Calculated properties

With DFT (r2SCAN), we obtain for HfNiB2 (Pnma) a density of 10.59 g/cc, a signed distance to the hull of all other phases (positive above) of 66 meV per atom, an energy of cohesion of 6.63 eV/atom and a total DOS at the Fermi energy of 0.44 per eV per atom.